Computed values

Q: What does r2SCAN give for Ni₃N (P6₃22, No. 182) (ε_[11̄00] = -0.5%, uniaxial)?
A: The volume is 9.6 Å³ per atom.

Task: estimate the r2SCAN result for MnFeGe (Pmmn).
Answer: volume 13.4 Å³ per atom